Calculated properties

| compound | symmetry | functional | remark | highest optical phonon frequency at Γ [1/cm] |
|---|---|---|---|---|
| Mg4BeSi10O25 | P2/c | r2SCAN meta-GGA | without LO-TO splitting | 1226 |
| Gd9Ti6NbO28 | R-3m | r2SCAN meta-GGA | without LO-TO splitting | 796 |
| stibioclaudetite (SbAsO3) | P21/c | r²SCAN+D4 | without LO-TO splitting | 810 |
| monoclinic La2Ti2O7 | - | r²SCANh | without LO-TO splitting | 812 |
| MnSiP5 | C2/m | r2SCAN meta-GGA | without LO-TO splitting | 535 |
| RbNbO3 | R3m | r2SCAN meta-GGA | without LO-TO splitting | 609 |
| YTiTaO6 | P3 | r²SCANh | without LO-TO splitting | 775 |
| Sb3BO6 | P21 | HSE06 hybrid DFT | without LO-TO splitting | 1484 |
| Cs2HfGe3O9 | P212121 | r²SCANh | without LO-TO splitting | 949 |
| Bi2Ti2O7 | Cc | r²SCANh | without LO-TO splitting | 803 |
| ZnTaNbO6 | P21212 | HSE06 hybrid DFT | without LO-TO splitting | 914 |
| TeSe2 | R-3m | HSE06+D3 | without LO-TO splitting | 240 |
| RbLuF4 | P21/m | r2SCAN meta-GGA | without LO-TO splitting | 460 |
| SrZnSiS4 | P31 | r²SCAN+rVV10 | without LO-TO splitting | 551 |
| ZnMo3O7 | R3 | r²SCANh | without LO-TO splitting | 806 |
| VBO4 | I-4 | DFT (PBEsol) | without LO-TO splitting | 1080 |